[r²SCAN] a-InGaZnO4, O atom (bonded to 2 In and 1 Ga; 3.96 Å from the defect) at an O vacancy holding one H (charge +1; as H on metal; the missing O was bonded to 1 In, 1 Ga and 2 Zn; nearest metals Zn at 2.1 Å, Ga at 2.1 Å, In at 2.1 Å, Zn at 2.3 Å and Zn at 3.3 Å) (remark: not checked against measurements; a learned potential made the glass; without the cell's charged background, about 0.2 eV higher per unit of positive charge; with the core hole its sign may differ): O 1s binding energy shift in the initial-state approximation, relative to the O mean in the pristine film = -0.26 eV, initial-state O 1s core-level binding energy shift relative to the same atom in the defect-free structure = 0.01 eV